Computed values

compound & system & theory & remark & result \\
\hline
hexagonal gallium mononitride & complex formed by a B atom occupying a Ga lattice site and a Ga vacancy, charge -3, atom: N with 3 Ga at 1.84 to 1.85 Å, 2.1 Å from the defect & HSE06 ΔSCF on r2SCAN geometries & such values missed their lab check & change in nitrogen 1s binding energy from its perfect-crystal value -2.63 eV \\
monoclinic ZrO$_2$($\bar{1}$11) hydroxylated to 4.5 bridged OH groups/nm² & F atom (bonded to Zr of the surface; accepting an H bond from O) of reacted HF (split into F (on Zr) and H (on O)), coverage 0.75 per nm² & r2SCAN ΔSCF on r2SCAN+rVV10 geometries & its lab check passed, but had no case like this; other products may be lower & F 1s core ionization energy (relative to the vacuum level of the surface with no adsorbate, calibrated using one experimental peak) 688.84 eV \\